Calculated properties

compound & space group & case & functional & remark & electron effective mass [m0] \\
\hline
C6H18Cl4P2Si & P21/c & at 1 GPa & PBEsol+D3 & doubtful & 1.96 \\